Benchmark for NiSe (R3m)

Lattice constant c
- calculated, rev-vdW-DF2: 3.329 Å
- calculated, GGA-PBEsol: 3.291 Å
- calculated, r²SCAN: 3.318 Å
- experiment: 3.333 Å (millerite type)

Lattice constant a
- calculated, rev-vdW-DF2: 9.953 Å
- calculated, GGA-PBEsol: 9.836 Å
- calculated, r²SCAN: 9.943 Å
- experiment: 10.01 Å (mäkinenite (γ))
- experiment: 10.007 Å (γ, millerite type, hexagonal axes, X-ray powder diffraction)
- experiment: 10.005 Å (millerite type, below room temperature, hexagonal cell, X-ray diffraction)

Density
- calculated, rev-vdW-DF2: 7.202 g/cm³
- calculated, GGA-PBE: 7.09 g/cm³
- calculated, r²SCAN: 7.15 g/cm³
- calculated, r2SCAN+rVV10: 7.26 g/cm³
- calculated, GGA-PBEsol: 7.458 g/cm³
- experiment: 7.22 g/cm³ (mäkinenite (γ), calculated from X-ray cell)
- experiment: 7.23 g/cm³ (mäkinenite)